YHfZr6Cu4 (space group I4mm) | MACE-MPA-0 (machine-learned potential) | bulk modulus 99 GPa
Fe2CoNi (space group P-6m2) | EAM (force field) | bulk modulus 148 GPa
Zn4PbS3Se2 (space group R3m, No. 160) | vdW-DF-cx | E_f -0.7 eV/atom
Ga5Sb3Se3 (space group Pmm2) | DFT-r2SCAN (remark: doubtful) | electron band mass 0.19 m_e